Simulation summary

1. In2SeS (P-3m1), -3% biaxial strain in the (0001) plane: LAK theoretical band gap 1.87 eV